Simulation summary

formula & symmetry & case & theory & result \\
\hline
hexagonal KGeBiBr$_2$ & P$\bar{6}$m2 & at 1.5 GPa & PBE & volume 37.0 Å³ per atom \\
InGaAlSb3 & P3m1 & +1.5% biaxial strain in the (0001) plane & PBE & lattice constant a 4.570 Å; lattice constant c 10.93 Å; density 4.843 g/cm³; mean distance to the nearest neighbour 2.730 Å; shortest distance from Al to its first shell of neighbours 2.701 Å; longest distance from Al to its first shell of neighbours 2.762 Å \\
Ag7VO6 & R3 & - & PBE+U & volume 15.7 Å³ per atom \\
tetragonal InAlP$_2$ & P$\bar{4}$m2 & +2% uniaxial strain along [001] & r2SCAN & energy relative to the unstrained cell 2.166 meV/atom; uniaxial stress, positive in tension 1.544 GPa \\